Calculated properties

a mean-field microkinetic model on rev-vdW-DF2 (worse than guessing on published processes) predicts that thermal ALD of CuAl2 on Al/Cu-terminated θ-CuAl2(101) from Cu(hfac)(vtms), then Al(CH3)3 (doses: 10 Pa for 2 s then 100 Pa for 10 s, with 5 s purges, hfac: hexafluoroacetylacetonate, vtms: vinyltrimethylsilane, SiC5H12) (remark: this model missed its lab check; the precursor already loosens a ligand as it lands; the model has no sink for the precursor's carbon, so any that stays limits growth; saturation is unsure, as dense layers rebuild the surface; no growth of CuAl2, with solid AlF3 favoured; that may be false, as this functional puts deposition too far uphill; the co-reactant alone keeps depositing its own metal) has a net Al growth per cycle (200 °C) of 0.00 atoms/nm² and a net Cu growth per cycle (200 °C) of 0.00 atoms/nm². a mean-field microkinetic model on r²SCAN+rVV10//rev-vdW-DF2 (worse than guessing on published processes) gives thermal ALD of CuAl on Al/Cu-terminated η2-CuAl(001) (axes b < c < a) from Cu(P(CH3)3)(acac), then Al(CH3)3, then H2 (doses: 10 Pa for 2 s then 100 Pa for 10 s then 100 Pa for 10 s, with 5 s purges, acac: acetylacetonate) (remark: this model missed its lab check; growth from the precursor alone may be false; the model has no sink for the precursor's carbon, so any that stays limits growth; saturation is unsure, as dense layers rebuild the surface; the cycles deposit an excess of the co-reactant's metal, with solid Al2O3 favoured; the co-reactant alone keeps depositing its own metal) a net Al growth per cycle (400 °C) of 69 atoms/nm² and a net Cu growth per cycle (400 °C) of 0.00 atoms/nm². a mean-field microkinetic model on optB88-vdW//rev-vdW-DF2 (worse than guessing on published processes) predicts that thermal atomic layer deposition of Ni₂Al₃ from NiCl₂, followed by AlCl₃ and then H₂, on the Al-terminated Ni₂Al₃(101̄1) surface (doses: 10 Pa for 2 s then 100 Pa for 10 s then 100 Pa for 10 s, with 5 s purges) (remark: this model missed its lab check; growth may be false or begin too cold, as the functionals may put it too far downhill; growth from the precursor alone may be false; unlimited, CVD-like growth from an endless supply of gas, off the film's composition, with solid NiCl2 favoured) has a net Al growth per cycle (300 °C) of 0.00 atoms/nm² and a net Ni growth per cycle (300 °C) of 0.41 atoms/nm². a mean-field microkinetic model on rev-vdW-DF2 (worse than guessing on published processes) predicts that thermal ALD of ZrAl3 on Al-terminated D023-ZrAl3(110) from Zr(N(CH3)2)3Cp, then Al(CH3)3, then H2 (doses: 10 Pa for 2 s then 100 Pa for 10 s then 100 Pa for 10 s, with 5 s purges) (remark: this model missed its lab check; the model has no sink for the precursor's carbon, so any that stays limits growth; no growth of ZrAl3, with solid C favoured; that may be false, as this functional puts deposition too far uphill; the co-reactant alone keeps depositing its own metal) has a net Al growth per cycle (400 °C) of 0.032 atoms/nm² and a net Zr growth per cycle (400 °C) of 0.010 atoms/nm². a mean-field microkinetic model on optB88-vdW//rev-vdW-DF2 (worse than guessing on published processes) predicts that thermal ALD of RuAl on Al/Ru-terminated RuAl(110) from RuCl4, then AlH3(N(CH3)3) (doses: 10 Pa for 2 s then 100 Pa for 10 s, with 5 s purges) (remark: this model missed its lab check; growth from the precursor alone may be false; some by-products' volatility is assumed; the cycles deposit an excess of the co-reactant's metal, off the film's composition, with solid C favoured; the amount may depend on the film's assumed reach; the co-reactant alone keeps depositing its own metal) has a net Al growth per cycle (300 °C) of 1.2e+07 atoms/nm² and a net Ru growth per cycle (300 °C) of 21 atoms/nm². a mean-field microkinetic model on rev-vdW-DF2 (worse than guessing on published processes) gives thermal ALD of RhAl on Al/Rh-terminated RhAl(110) from Rh(acac)3, then AlH(CH3)2 (doses: 10 Pa for 2 s then 100 Pa for 10 s, with 5 s purges, acac: acetylacetonate) (remark: this model missed its lab check; the model has no sink for the precursor's carbon, so any that stays limits growth; the cycles deposit an excess of the co-reactant's metal, with solid C favoured; the co-reactant alone keeps depositing its own metal) a net Al growth per cycle (300 °C) of 17 atoms/nm². a mean-field microkinetic model on r²SCAN+rVV10//rev-vdW-DF2 (worse than guessing on published processes) predicts that thermal ALD of CoAl on Al/Co-terminated CoAl(110) from CoCp2, then Al(CH₃)₂Cl, then H₂ (doses: 10 Pa for 2 s then 100 Pa for 10 s then 100 Pa for 10 s, with 5 s purges) (remark: this model missed its lab check; the model has no sink for the precursor's carbon, so any that stays limits growth; the slab's lower magnetic state isn't used; no growth of CoAl; that may be false, as this functional puts deposition too far uphill; not yet steady; deposition starts late, within 200 more cycles) has a net Al growth per cycle (300 °C) of 0.0089 atoms/nm². a mean-field microkinetic model on rev-vdW-DF2 (worse than guessing on published processes) predicts that thermal atomic layer deposition of NiAl from Ni(CO)₄, followed by AlCl₃ and then H₂, on the Al-terminated NiAl(100) surface (doses: 10 Pa for 2 s then 100 Pa for 10 s then 100 Pa for 10 s, with 5 s purges) (remark: this model missed its lab check; growth from the precursor alone may be false; the model has no sink for the precursor's carbon, so any that stays limits growth; saturation is unsure, as dense layers rebuild the surface; unlimited, CVD-like growth from an endless supply of gas, off the film's composition; not yet steady) has a net Al growth per cycle (400 °C) of 1.1 atoms/nm² and a net Ni growth per cycle (400 °C) of 6.0 atoms/nm². a mean-field microkinetic model on RPBE//rev-vdW-DF2 (worse than guessing on published processes) predicts that thermal ALD of Al3Ti on Al-terminated Al3Ti(110) from Ti(CH3)2Cp2, then Al(CH3)2Cl, then H2 (doses: 10 Pa for 2 s then 100 Pa for 10 s then 100 Pa for 10 s, with 5 s purges) (remark: this model missed its lab check; the model has no sink for the precursor's carbon, so any that stays limits growth; saturation is unsure, as dense layers rebuild the surface; no growth of Al3Ti, with solid TiC favoured; that may be false, as this functional puts deposition too far uphill) has a net Al growth per cycle (100 °C) of -0.022 atoms/nm² and a net Ti growth per cycle (100 °C) of 0.00 atoms/nm². a mean-field microkinetic model on r²SCAN+rVV10//rev-vdW-DF2 (worse than guessing on published processes) gives thermal ALD of IrAl on Al/Ir-terminated IrAl(110) from Ir(EtCp)(cod), then AlI3, then H2 (doses: 10 Pa for 2 s then 100 Pa for 10 s then 100 Pa for 10 s, with 5 s purges, cod: 1,5-cyclooctadiene) (remark: this model missed its lab check; the model has no sink for the precursor's carbon, so any that stays limits growth; no growth of IrAl; that may be false, as this functional puts deposition too far uphill) a net Al growth per cycle (300 °C) of 0.035 atoms/nm² and a net Ir growth per cycle (300 °C) of 0.035 atoms/nm².